First-principles data

formula  space group  method  result
AgZrGe  I4/mmm, No. 139  PBEsol  density of states within about 0.2 eV of the Fermi level 0.285 states/eV per atom
Cd4TeSe3  P-43m  LDA  density 5.885 g/cm³; mean distance to the nearest neighbour 2.638 Å; lattice constant a 6.125 Å; mean distance from Te to its 4 nearest neighbours 2.743 Å; mean distance from Se to its 4 nearest neighbours 2.623 Å